crystal & case & theory & bond length d_Si–O in the product for the bond formed in the reaction [Å] & bond length d_Si–H in the product for the bond formed in the reaction [Å] \\
\hline
Si(100)-(2×1), with one NH2 and one H on each dimer, and every NH2 on the same side of the row & etch step (*Si)2(*SiH)Si(NH2) + H2O(g) → (*Si)2Si(NH2)(OH) + *SiH2 (H2O breaking the Si-Si dimer bond), 1.18 nm² cell & r2SCAN+rVV10 & 1.66 & 1.48 \\